formula; symmetry; method; E_hull [meV/atom]; E_coh [eV/atom]; theoretical density [g/cm³]
Rb3CaF6; #2; DFT (r2SCAN); 70; 3.94; 3.40